1. non-crystalline In-Ga oxide of metal composition In:Ga = 3:1, O atom (bonded to 3 Ga at 1.87 to 1.98 Å), defect-free, quenched sample 1: HSE06 on r2SCAN geometries (remark: such values missed their lab check; a learned potential made the glass) C_Q(¹⁷O) 3.92 MHz
2. amorphous indium gallium zinc oxide with an atomic ratio of In:Ga:Zn = 2:1:1, O atom (bonded to 1 In, 1 Ga and 2 Zn; 3.17 Å from the defect) at interstitial H (charge +1; as a hydroxyl; nearest metals Ga at 2.5 Å, Zn at 2.6 Å, In at 2.7 Å, Zn at 2.8 Å and In at 3.0 Å): HSE06 on r2SCAN geometries (remark: such values missed their lab check; a learned potential made the glass; includes a lasting rearrangement of the glass; the sign means little, as η is near 1) C_Q(¹⁷O) -3.28 MHz
3. amorphous InGaZnO4, O atom (bonded to 1 In and 2 Zn; 2.97 Å from the defect) at an O vacancy holding two H (charge +2; as one H on metal and a hydroxyl; the missing O was bonded to 2 In and 1 Ga; nearest metals Ga at 1.8 Å, In at 2.1 Å, In at 3.0 Å, Ga at 3.7 Å and Ga at 3.7 Å): LAK on r2SCAN geometries (remark: such values missed their lab check; a learned potential made the glass) C_Q(¹⁷O) 4.16 MHz
4. amorphous indium gallium zinc oxide with an atomic ratio of In:Ga:Zn = 3:1:2, O atom (bonded to 1 In and 3 Zn at 1.98 to 2.20 Å), defect-free, quenched sample 3: r2SCAN with semicore states (remark: such values missed their lab check; a learned potential made the glass) C_Q(¹⁷O) -3.15 MHz
5. amorphous In-Ga-Zn oxide (In:Ga:Zn = 1:3:2), O atom (bonded to 1 In, 1 Ga and 1 Zn; 2.87 Å from the defect) at interstitial H (charge +1; as a hydroxyl; nearest metals Ga at 2.5 Å, Ga at 2.6 Å, In at 2.9 Å, In at 3.3 Å and Zn at 3.5 Å): HSE06 on r2SCAN geometries (remark: such values missed their lab check; a learned potential made the glass) C_Q(¹⁷O) 5.68 MHz
6. amorphous indium gallium zinc oxide with an atomic ratio of In:Ga:Zn = 1:1:4, O atom (bonded to 1 In, 1 Ga and 1 Zn; 3.34 Å from the defect) at an O vacancy holding one H (charge +1; as H on metal; the missing O was bonded to 1 In and 2 Zn; nearest metals Zn at 1.8 Å, In at 2.0 Å, Zn at 3.0 Å, Zn at 3.1 Å and Ga at 3.1 Å): HSE06 on r2SCAN geometries (remark: such values missed their lab check; a learned potential made the glass) C_Q(¹⁷O) 4.97 MHz
7. non-crystalline Ga-Zn oxide of metal composition Ga:Zn = 1:2, O atom (bonded to 1 Ga and 3 Zn; 3.25 Å from the defect) at interstitial H (charge +1; as a hydroxyl; nearest metals Ga at 2.4 Å, Zn at 2.5 Å, Zn at 2.6 Å, Ga at 2.8 Å and Zn at 3.1 Å): LAK on r2SCAN geometries (remark: such values missed their lab check; a learned potential made the glass) C_Q(¹⁷O) 2.34 MHz
8. amorphous In-Ga-Zn oxide (In:Ga:Zn = 1:3:6), O atom (bonded to 1 In, 1 Ga and 2 Zn; 2.82 Å from the defect) at interstitial H (charge +1; as a hydroxyl; nearest metals Zn at 2.2 Å, Zn at 2.4 Å, Zn at 2.4 Å, Ga at 2.6 Å and Zn at 2.8 Å): LAK on r2SCAN geometries (remark: such values missed their lab check; a learned potential made the glass; includes a lasting rearrangement of the glass) C_Q(¹⁷O) 2.48 MHz